Computed values

gas-phase reaction SiCl2 → SiCl + Cl / a collision-limit estimate on r²SCAN-D4//PBE0-D3(BJ) with Lindemann falloff (remark: not checked against measurements) / log10 of an upper bound on the rate constant in s⁻¹ (300 °C, in 100 Pa of N2): -29.2
gas-phase reaction RuCp2 → Ru(cyclo[CCHCHCHCH])Cp + H / a collision-limit estimate on ωB97M-V//PBE0-D3(BJ) with Lindemann falloff (remark: not checked against measurements) / log10 of an upper bound on the rate constant in s⁻¹ (300 °C, in 100 Pa of N2): -26.4
the gas-phase reaction Al(C2H5)3 → Al(C2H5)2(CH2) + CH3 / a collision-limit estimate on CCSD(T)//PBE0-D3(BJ) with Lindemann falloff (remark: not checked against measurements) / log10 of an upper bound on the rate constant in s⁻¹ (300 °C, in 100 Pa of N2): -11.5
gas-phase reaction Al(N(CH3)2)2(dmap) → Al(CH3NCH2CH(CH3)O)(N(CH3)2)2 + CH3, dmap: 1-dimethylamino-2-propoxide / a collision-limit estimate on ωB97M(2)//PBE0-D3(BJ) with Lindemann falloff (remark: not checked against measurements) / log10 of an upper bound on the rate constant in s⁻¹ (300 °C, in 100 Pa of N2): -10.6
gas-phase reaction WO2I2 → WOI2 + O / a collision-limit estimate on ωB97M-V//PBE0-D3(BJ) with Lindemann falloff (remark: not checked against measurements; unsure, as CCSD(T) disagrees) / log10 of an upper bound on the rate constant in s⁻¹ (300 °C, in 100 Pa of N2): -41.0
gas-phase reaction CH3C(CH2)CCH → CH2CCCH + CH3 / a collision-limit estimate on PBE0-D3(BJ) with Lindemann falloff (remark: not checked against measurements) / log10 of an upper bound on the rate constant in s⁻¹ (300 °C, in 100 Pa of N2): -14.1
the gas-phase reaction cyclo[C(CHCH2)CHCHCHCHCH] → cyclo[C(CCH2)CHCHCHCHCH] + H / a collision-limit estimate on ωB97M-V//PBE0-D3(BJ) with Lindemann falloff (remark: not checked against measurements) / log10 of an upper bound on the rate constant in s⁻¹ (300 °C, in 100 Pa of N2): -21.9
gas-phase reaction Si(CH3)3(N(CH3)2) → Si(CH3)3(NCH3) + CH3 / a collision-limit estimate on ωB97M(2)//PBE0-D3(BJ) with Lindemann falloff (remark: not checked against measurements) / log10 of an upper bound on the rate constant in s⁻¹ (300 °C, in 100 Pa of N2): -12.9
the gas-phase reaction NHCHCHNH → NHCHCNH + H / a collision-limit estimate on ωB97M(2)//PBE0-D3(BJ) with Lindemann falloff (remark: not checked against measurements) / log10 of an upper bound on the rate constant in s⁻¹ (300 °C, in 100 Pa of N2): -19.1
gas-phase reaction Co(CO)3(NO) → Co(CO)2(NO) + CO / a collision-limit estimate on ωB97M-V//PBE0-D3(BJ) with Lindemann falloff (remark: not checked against measurements; spin-contaminated) / log10 of an upper bound on the rate constant in s⁻¹ (300 °C, in 100 Pa of N2): 4.5
gas-phase reaction Ru(dmbd)(CO)3 → Ru(dmbd)(CO)2 + CO, dmbd: 2,3-dimethylbutadiene / a collision-limit estimate on PBE0-D3(BJ) with Lindemann falloff (remark: not checked against measurements) / log10 of an upper bound on the rate constant in s⁻¹ (300 °C, in 100 Pa of N2): 2.1
the gas-phase reaction AlH(N(CH3)2)2 → AlH(N(CH3)2) + N(CH3)2 / a collision-limit estimate on CCSD(T)//PBE0-D3(BJ) with Lindemann falloff (remark: not checked against measurements) / log10 of an upper bound on the rate constant in s⁻¹ (300 °C, in 100 Pa of N2): -15.4
gas-phase reaction RuO3 → RuO + O2 / transition-state theory on r²SCAN-D4//PBE0-D3(BJ) with Lindemann falloff (remark: the same calculation in ωB97M-V missed its lab check on main-group rates; the saddle lies below the separated products; the program warned about an electronic state; spin-orbit coupling is treated only roughly; the products need a change of spin) / log10 of an upper bound on the rate constant in s⁻¹ (300 °C, in 100 Pa of N2): -28.9
gas-phase reaction Ru(acac)3 → Ru(acac)2(CH3) + CH3C(O)CHCO, acac: acetylacetonate / transition-state theory on PBE0-D3(BJ)//ωB97M-V with Lindemann falloff (remark: the same calculation in ωB97M-V missed its lab check on main-group rates; a bond opens before this saddle, over an unknown barrier) / log10 of an upper bound on the rate constant in s⁻¹ (300 °C, in 100 Pa of N2): -8.2
the gas-phase reaction CoCp2 → CoCp + Cp / a collision-limit estimate on ωB97M-V//PBE0-D3(BJ) with Lindemann falloff (remark: not checked against measurements; unsure, as CCSD(T) disagrees; a ground state's spin is unsure) / log10 of an upper bound on the rate constant in s⁻¹ (300 °C, in 100 Pa of N2): -11.6
gas-phase reaction Al(N(CH3)2)2Br → Al(N(CH3)2)(CH3N)Br + CH3 / a collision-limit estimate on CCSD(T)//PBE0-D3(BJ) with Lindemann falloff (remark: not checked against measurements) / log10 of an upper bound on the rate constant in s⁻¹ (300 °C, in 100 Pa of N2): -13.3